{"formula": "polar orthorhombic (Pca21) ZrO2 with Ba on 6.25% of the cation sites and compensating vacancies on 3.12% of the O sites", "case": "epitaxial constraint: polar phase (001), biaxial strain -2%, orientation of lowest energy for this phase, 1 SQS, Zr30Ba2O62", "xc": "r2SCAN+rVV10", "remark": "not checked against measurements", "energy relative to the polar Pca21 film [meV per formula unit]": -21.9}
{"formula": "Be-doped monoclinic ZrO2 (P21/c) with Be on 3.12% of cation sites and charge-compensating vacancies on 1.56% of O sites", "case": "epitaxial constraint: polar phase (001), biaxial strain +2%, orientation of lowest energy for this phase, 1 SQS, Zr31BeO63", "xc": "PBEsol", "remark": "not checked against measurements", "energy relative to the polar Pca21 film [meV per formula unit]": -88.2}